With HSE06 hybrid DFT, we obtain for Sr2SnPbSi (Pm) a ΔHf of -0.41 eV per atom.